{"formula": "fourth transition structure for aqueous-phase cleavage of Si-N in Si(CH3)2(NH2)-NHSiH3 by H2F3⁻ ion, as a cluster model of SiCN", "case": "3 further explicit waters, etchant at 1 mol/L, associative path; at this point: Si-N breaks", "xc": "ωB97M-V/SMD//B3LYP-D4", "Wiberg bond index of the Si–N bond to the leaving group": 0.19, "IAO atomic charge at the Si centre [e]": 1.69, "IAO charge on the leaving N [e]": -0.98}
{"formula": "transition state 2 of the aqueous Si(NHSiH3)2(OH)-NHSiH3 + H3PO4 reaction (Si-N cleavage, silicon nitride cluster model)", "case": "3 further explicit waters, etchant at 1 mol/L, associative path; at this point: Si-N breaks", "xc": "ωB97M-V/SMD//B3LYP-D4", "Wiberg bond index of the Si–N bond to the leaving group": 0.15, "IAO atomic charge at the Si centre [e]": 1.80, "IAO charge on the leaving N [e]": -0.99}
{"formula": "first intermediate in the wet etching of silicon nitride by HF2⁻(aq), modeled as Si-N bond breaking in the Si(NH2)2(OH)-NHSiH3 cluster", "case": "6 further explicit waters, etchant at 1 mol/L, associative path; at this point: adduct", "xc": "ωB97M-V/SMD//B3LYP-D4", "Wiberg bond index of the Si–N bond to the leaving group": 0.75, "IAO atomic charge at the Si centre [e]": 1.80, "IAO charge on the leaving N [e]": -1.18, "Wiberg bond order of the new Si–F bond": 0.47}
{"formula": "fourth intermediate in the aqueous cleavage of the Si-N bond of Si(NH2)(OH)2-NHSiH3 (a cluster model of silicon nitride) by HF with H3PO4", "case": "3 further explicit waters, etchant at 1 mol/L, its parts already together, associative path; at this point: adduct", "xc": "ωB97M-V/SMD//B3LYP-D4", "Wiberg bond index of the Si–N bond to the leaving group": 0.48, "IAO atomic charge at the Si centre [e]": 1.86, "IAO charge on the leaving N [e]": -0.93, "Wiberg bond order of the new Si–F bond": 0.53}
{"formula": "intermediate 1 for H3O⁺-assisted hydrolytic cleavage of the Si-N bond of Si(NH2)2(OH)-NHSiH3 (Si₃N₄ model cluster) in aqueous solution", "case": "1 further explicit water, etchant at 1 mol/L, associative path; at this point: adduct", "xc": "ωB97M-V/SMD//B3LYP-D4", "Wiberg bond index of the Si–N bond to the leaving group": 0.75, "IAO atomic charge at the Si centre [e]": 1.77, "IAO charge on the leaving N [e]": -1.20}
{"formula": "first activated complex in the rupture of the Si–N bond of Si(NH2)3–NH2 (a cluster mimicking silicon nitride) by HF2⁻ in aqueous medium", "case": "6 further explicit waters, etchant at 1 mol/L, associative path; at this point: Si-F forms", "xc": "ωB97M-V/SMD//B3LYP-D4", "Wiberg bond index of the Si–N bond to the leaving group": 0.54, "IAO atomic charge at the Si centre [e]": 1.76, "IAO charge on the leaving N [e]": -0.78, "Wiberg index of the developing Si···F bond": 0.14}
{"formula": "first TS of aqueous Si–N bond scission in the silicon nitride cluster model Si(NH2)2(OH)–NHSiH3 by the F⁻ anion", "case": "6 further explicit waters, etchant at 1 mol/L, associative path; at this point: Si-F forms", "xc": "ωB97M-V/SMD//B3LYP-D4", "Wiberg bond index of the Si–N bond to the leaving group": 0.75, "IAO atomic charge at the Si centre [e]": 1.77, "IAO charge on the leaving N [e]": -1.18, "Wiberg index of the developing Si···F bond": 0.22}
{"formula": "second transition state in the aqueous cleavage of the Si-N bond of Si(OSiH3)(NH2)2-NHSiH3 (a cluster model of silicon oxynitride) by H3PO4 with H3O⁺", "case": "3 further explicit waters, etchant at 1 mol/L, its parts already together, associative path; at this point: Si-O forms", "xc": "ωB97M-V/SMD//B3LYP-D4", "Wiberg bond index of the Si–N bond to the leaving group": 0.72, "IAO atomic charge at the Si centre [e]": 1.78, "IAO charge on the leaving N [e]": -1.19, "Wiberg index of the developing Si···O bond": 0.11}